Simulation summary

MnSn2 (manganese distannide) (I4/mcm) / r²SCAN / density 7.65 g/cm³ / energy above competing phases 48 meV/atom / cohesive energy 3.21 eV/atom / states at Fermi level 0.36 per eV per atom
NaSnP (P3m1) / r2SCAN+rVV10 / density 3.79 g/cm³ / cohesive energy 3.10 eV/atom
IrSn2Si (P2_1/c) / r²SCAN / density 9.32 g/cm³ / energy above competing phases 160 meV/atom / cohesive energy 4.79 eV/atom / states at Fermi level 0.32 per eV per atom
CaTa2N2 (R-3m) / r²SCAN / density 10.65 g/cm³ / energy above competing phases -18 meV/atom / cohesive energy 6.74 eV/atom / states at Fermi level 0.17 per eV per atom
ordered Mg0.5Cd0.5SiP2 (Pc) / r2SCAN+rVV10 / density 3.14 g/cm³ / energy above competing phases 2 meV/atom / cohesive energy 3.78 eV/atom
Ag2Ge5O8 (P21/c) / r²SCAN / density 6.34 g/cm³ / cohesive energy 4.55 eV/atom / states at Fermi level 0.055 per eV per atom
kesterite copper zinc germanium selenide / r2SCAN+rVV10 / density 5.62 g/cm³ / energy above competing phases 3 meV/atom / cohesive energy 3.53 eV/atom; vs measured: Cu2ZnGeSe4 (tetragonal): density = 5.54 g/cm³ (calculated from lattice parameters)
Na2CaMn2GeV2O12 (I4_1/acd) / r²SCAN / density 4.03 g/cm³ / energy above competing phases 0 meV/atom / cohesive energy 5.32 eV/atom
PbCdZn4BeIn8Se20 (P1) / r2SCAN+rVV10 / density 5.53 g/cm³ / energy above competing phases 42 meV/atom / cohesive energy 3.26 eV/atom
MnFe5Al2 (P-4m2) / r²SCAN / density 6.44 g/cm³ / energy above competing phases 119 meV/atom / cohesive energy 4.29 eV/atom / states at Fermi level 0.71 per eV per atom
KCuSi4O9 (C2/m) / GGA-PBEsol / density 2.45 g/cm³ / energy above competing phases 53 meV/atom
LiYZr11O23 (P1) / r²SCAN / density 5.62 g/cm³ / cohesive energy 7.29 eV/atom
β-NaFeO2-type magnesium tin nitride / r2SCAN+rVV10 / density 5.13 g/cm³ / energy above competing phases -141 meV/atom / cohesive energy 4.28 eV/atom
KY2Th6Al14Te2 (R-3m) / r²SCAN / density 5.90 g/cm³ / energy above competing phases 39 meV/atom / cohesive energy 4.64 eV/atom / states at Fermi level 0.34 per eV per atom
Al4N5H3 (P3) / r²SCAN / density 2.68 g/cm³ / energy above competing phases 35 meV/atom / cohesive energy 4.94 eV/atom
Fe2Sb (P4/nmm) / r²SCAN / density 7.92 g/cm³ / energy above competing phases 42 meV/atom / cohesive energy 3.92 eV/atom / states at Fermi level 0.40 per eV per atom
Mg9Zn2As4Te5 (I-4m2) / r2SCAN+rVV10 / density 3.87 g/cm³ / energy above competing phases 59 meV/atom / cohesive energy 2.98 eV/atom
Li4Ta3Mo4Re3N16 (Amm2) / GGA-PBEsol / density 9.83 g/cm³ / energy above competing phases -45 meV/atom
Nb4C3 (Cmmm) / r²SCAN / density 7.69 g/cm³ / energy above competing phases 47 meV/atom / cohesive energy 7.57 eV/atom / states at Fermi level 0.39 per eV per atom
CsGdF4 (Pmma) / r²SCAN / density 5.15 g/cm³ / energy above competing phases 33 meV/atom / cohesive energy 5.27 eV/atom
Sc5PdGe2 (Cmcm) / r²SCAN / density 4.90 g/cm³ / energy above competing phases 27 meV/atom / cohesive energy 4.83 eV/atom / states at Fermi level 0.40 per eV per atom
ordered Hf0.5Ti0.5O2 (P2/c) / r2SCAN+U / density 7.23 g/cm³ / energy above competing phases 17 meV/atom; vs measured: Hf0.5Ti0.5O2 (Pbcn): density = 7.21 g/cm³
HfAsN (Cmcm) / r²SCAN / density 8.11 g/cm³ / cohesive energy 5.90 eV/atom / states at Fermi level 0.13 per eV per atom
Cs2PdTl2 (I4/mmm) / optB86b-vdW / density 7.09 g/cm³ / energy above competing phases 74 meV/atom / states at Fermi level 0.74 per eV per atom